## an O vacancy with added 2 H near the interface of Al2O3 on GaN(0001), 0.8 Å into the amorphous Al2O3 from interface 1, the Ga face, (0001), of GaN against Al2O3
r2SCAN meta-GGA results
remark: one site in one model; the passivant doesn't stay bonded at the defect; a nearby site is lower; a lower state of another sort isn't counted; the same calculation in HSE06 missed its lab check
transition level above valence band of GaN (+4/+2): 0.09 eV

## near-interface Ga dangling bond backed by three N, Si3N4 on GaN(1-100), located in GaN, interface 1 at a distance of 0.6 Å
HSE06 hybrid DFT results
remark: one site in one model; one charge is only metastable; this method failed its lab check on Si and SiC
transition level above valence band of GaN (0/-1): 3.59 eV
transition level below conduction band of GaN (0/-1): -0.38 eV
transition level above valence band of amorphous Si3N4 (0/-1): 2.91 eV
transition level below conduction band of amorphous Si3N4 (0/-1): 1.54 eV

## Ga vacancy (V_Ga) near the heterojunction of pseudomorphic Al0.25Ga0.75N with GaN(0001), 6.2 Å into GaN from interface 1, Ga-polarity (0001) face of GaN touching Al0.25Ga0.75N, 4 bonds to N
HSE06 hybrid DFT results
remark: one site in one model; a metastable level; the defect moves or rebonds away from this site; a broken-symmetry spin state; this method missed its lab check
transition level above valence band of GaN (+2/+1): 0.97 eV
transition level below conduction band of GaN (+2/+1): 2.25 eV
transition level above valence band of Al0.25Ga0.75N (+2/+1): 1.24 eV
transition level below conduction band of Al0.25Ga0.75N (+2/+1): 2.48 eV

## N at the O site near the SiO2-on-GaN polar-face interfaces, 2.0 Å from interface 2 into the amorphous SiO2, N-polar (000-1) GaN/SiO2 interface, site with 1 Ga + 1 Si neighbours
HISS results
remark: one site in one model; the same calculation in HSE06 missed its lab check
transition level above valence band of GaN (+2/+1): 1.03 eV
transition level above valence band of GaN (+1/0): 1.65 eV
transition level above valence band of GaN (0/-1): 2.28 eV

## interstitial H near the interface of HfO2 on GaN(0001), 1.0 Å into the amorphous HfO2 from interface 1, the Ga face, (0001), of GaN against HfO2, bonded to 1 O at charge +1, bonded to 2 Hf at charge -1
TASK results
remark: one site in one model; a metastable level in HSE06; the H stays a proton, with its electrons on the stack's own atoms; not converged with the cell's size; the same calculation in HSE06 missed its lab check
transition level above valence band of GaN (0/-1): 0.86 eV

## H interstitial defect near the Al2SiO5–GaN(0001) interface, depth 5.1 Å in GaN from interface 2 (N-polar (000-1) GaN/Al2SiO5), q = +1: bonded to 1 N, q = -1: bonded to 3 Ga
HSE06 hybrid DFT results
remark: one site in one model; this method missed its lab check
transition level above valence band of GaN (+1/-1): 3.20 eV
transition level below conduction band of GaN (+1/-1): 0.01 eV
transition level above valence band of amorphous Al2SiO5 (+1/-1): 4.15 eV
transition level below conduction band of amorphous Al2SiO5 (+1/-1): 1.57 eV

## Ga vacancy (V_Ga) near the heterojunction of pseudomorphic Al0.5Ga0.5N with GaN(0001), 3.6 Å into GaN from interface 1, Ga-polarity (0001) face of GaN touching Al0.5Ga0.5N, 4 bonds to N
HSE06 hybrid DFT results
remark: one site in one model; a metastable level; the defect moves or rebonds away from this site; this method missed its lab check
transition level above valence band of GaN (+3/+2): 0.92 eV
transition level below conduction band of GaN (+3/+2): 2.29 eV
transition level above valence band of Al0.5Ga0.5N (+3/+2): 1.35 eV
transition level below conduction band of Al0.5Ga0.5N (+3/+2): 2.80 eV